{"formula": "Mn₂Fe₂Ni₇Pt₅", "sg": "I-42m", "xc": "PBE", "formation energy from the elements [eV/atom]": -0.22}